Computed values

When rhombohedral MgSc2O4 (#160) is calculated with r2SCAN, the density is 3.57 g/cm³, the energy above competing phases is 63 meV/atom and the cohesive energy is 6.56 eV/atom.